Simulation summary

Eu2MnSi2O7 (P-421m); r2SCAN+U; linear pressure coefficient of Eg: -8.8 meV/GPa; calculated band-gap deformation potential dE_g/d ln V: 0.80 eV; calculated rate of change of the minimum vertical gap with the natural logarithm of volume: 0.77 eV; volume scaling exponent of the magnetic moment: 0.03; bulk modulus (K): 90.9 GPa
triclinic MgMnP₂O₇ (P1̄); r2SCAN+U; linear pressure coefficient of Eg: 4.2 meV/GPa; calculated band-gap deformation potential dE_g/d ln V: -0.50 eV; calculated rate of change of the minimum vertical gap with the natural logarithm of volume: -0.47 eV; volume scaling exponent of the magnetic moment: 0.01; bulk modulus (K): 120 GPa
orthorhombic K₂ZnCl₄ (Pna2₁); r2SCAN+rVV10; linear pressure coefficient of Eg: 32.6 meV/GPa; calculated band-gap deformation potential dE_g/d ln V: -0.55 eV; calculated rate of change of the minimum vertical gap with the natural logarithm of volume: -0.55 eV; bulk modulus (K): 16.8 GPa
sulfohalite (Na₆(SO₄)₂ClF); r2SCAN meta-GGA; linear pressure coefficient of Eg: 82.6 meV/GPa; calculated band-gap deformation potential dE_g/d ln V: -3.86 eV; calculated rate of change of the minimum vertical gap with the natural logarithm of volume: -3.79 eV; bulk modulus (K): 46.7 GPa
cubic CaPbF₆ (Fm3̄m); r2SCAN meta-GGA; linear pressure coefficient of Eg: 98.1 meV/GPa; calculated band-gap deformation potential dE_g/d ln V: -5.58 eV; calculated rate of change of the minimum vertical gap with the natural logarithm of volume: -5.58 eV; bulk modulus (K): 56.9 GPa
monoclinic Na₃CrF₆ (P2₁/c); r2SCAN+U; linear pressure coefficient of Eg: 17.6 meV/GPa; calculated band-gap deformation potential dE_g/d ln V: -0.95 eV; calculated rate of change of the minimum vertical gap with the natural logarithm of volume: -0.95 eV; volume scaling exponent of the magnetic moment: 0.02; bulk modulus (K): 54.0 GPa
beta-HgCrO₄; r2SCAN meta-GGA; linear pressure coefficient of Eg: -14.9 meV/GPa; calculated band-gap deformation potential dE_g/d ln V: 0.66 eV; calculated rate of change of the minimum vertical gap with the natural logarithm of volume: 0.68 eV; bulk modulus (K): 44.5 GPa
Th2N2S (P-3m1); r2SCAN meta-GGA; linear pressure coefficient of Eg: -8.0 meV/GPa; calculated band-gap deformation potential dE_g/d ln V: 1.03 eV; calculated rate of change of the minimum vertical gap with the natural logarithm of volume: 0.92 eV; bulk modulus (K): 128 GPa
B1 AgBr; r2SCAN meta-GGA; linear pressure coefficient of Eg: -0.6 meV/GPa; calculated band-gap deformation potential dE_g/d ln V: 0.03 eV; calculated rate of change of the minimum vertical gap with the natural logarithm of volume: -3.61 eV; bulk modulus (K): 45.3 GPa; vs experimental value: bulk modulus 40.6 GPa (rock salt, single crystal, from stiffness constants); AgBr (phase not stated): pressure slope of the gap -15.1 meV/GPa (7 K, indirect exciton gap, resonant Raman scattering)
steedeite (NaMn₂H₂Si₃BO₁₁); r2SCAN+U; linear pressure coefficient of Eg: 6.9 meV/GPa; calculated band-gap deformation potential dE_g/d ln V: -0.56 eV; calculated rate of change of the minimum vertical gap with the natural logarithm of volume: -0.56 eV; volume scaling exponent of the magnetic moment: 0.00; bulk modulus (K): 81.2 GPa
orthorhombic MnMoTeO₆ (P2₁2₁2); r2SCAN+U+rVV10; linear pressure coefficient of Eg: -62.4 meV/GPa; calculated band-gap deformation potential dE_g/d ln V: 3.89 eV; calculated rate of change of the minimum vertical gap with the natural logarithm of volume: 3.74 eV; volume scaling exponent of the magnetic moment: 0.05; bulk modulus (K): 62.4 GPa
hexagonal Cu₄(NH₃)(CN₂)₂ (P6₃mc); r2SCAN meta-GGA; linear pressure coefficient of Eg: -53.9 meV/GPa; calculated band-gap deformation potential dE_g/d ln V: 2.37 eV; calculated rate of change of the minimum vertical gap with the natural logarithm of volume: 2.73 eV; bulk modulus (K): 44.0 GPa
monoclinic C₆H₆CdN₈O₄ (C2/c); r2SCAN+rVV10; linear pressure coefficient of Eg: -43.7 meV/GPa; calculated band-gap deformation potential dE_g/d ln V: 0.87 eV; bulk modulus (K): 19.9 GPa
triclinic PaBr₁₁ (P1̄); r2SCAN+rVV10; linear pressure coefficient of Eg: -17.8 meV/GPa; calculated band-gap deformation potential dE_g/d ln V: 0.20 eV; calculated rate of change of the minimum vertical gap with the natural logarithm of volume: 0.38 eV; bulk modulus (K): 11.1 GPa
tetragonal CH₂N₄O (P4₁2₁2); r2SCAN+rVV10; linear pressure coefficient of Eg: -116 meV/GPa; calculated band-gap deformation potential dE_g/d ln V: 1.65 eV; calculated rate of change of the minimum vertical gap with the natural logarithm of volume: 1.63 eV; bulk modulus (K): 14.2 GPa
rhombohedral SrCeN₂ (R3̄m); r2SCAN meta-GGA; linear pressure coefficient of Eg: -10.7 meV/GPa; calculated band-gap deformation potential dE_g/d ln V: 1.33 eV; calculated rate of change of the minimum vertical gap with the natural logarithm of volume: 4.49 eV; bulk modulus (K): 124 GPa